Simulation summary

crystal, space group, case, theory, remark, result
CdSnO2, Imma, on the lattice of MgSnO2, LDA, -, calculated energy band gap 0.00 eV
half-Heusler MnCoSb, F-43m, -, GGA-PBEsol, without LO-TO splitting, top zone-centre optical mode 256 cm-1
trigonal Hf2TaC3, No. 164, on the lattice of Hf2ZrC3, GGA-PBEsol, -, nearest-neighbor distance averaged over all atoms 2.300 Å; Ta-site bond length averaged over the 6 nearest neighbours 2.277 Å
cubic RuAl2Co, No. 225, at 5 GPa, AM05, -, DOS near EF (about ±0.2 eV) 0.512 states/eV per atom; average band velocity magnitude at EF 4.688 10⁵ m/s